DFT results

Calculations on ScGaAl2P4 (P4/mmm) (+3% biaxial strain in the (001) plane, other dimensions held) with r2SCAN yield a calculated band gap of 0.00 eV.

Calculations on Ti2CN (Pmmm) (P4/mmm order) with GFN1-xTB (tight binding) yield an energy relative to the Pmmm order of -3.969 meV/atom.

Calculations on orthorhombic AlSc2N3 (Immm) (uniaxially strained by +1% along [001]) with PBE yield a volume of 10.7 Å³ per atom.

With HSE06, we obtain for tetragonal Ni2Cu2N (P4/mmm) a largest spin moment on one atom of 0.935 μB.